DFT results

| crystal | symmetry | system | functional | median heat-carrier MFP [nm] | v_median of heat-carrying phonons [km s⁻¹] | median lifetime of heat-carrying phonons [ps] |
|---|---|---|---|---|---|---|
| monoclinic PSb3Sn2Zn2 | C2, monoclinic | calculated at 600 K | r2SCAN+rVV10 | 83 | 2.1 | 39 |
| monoclinic La3NOSe2 | C2/m, monoclinic | calculated at 300 K | r²SCAN | 22 | 2.1 | 9.9 |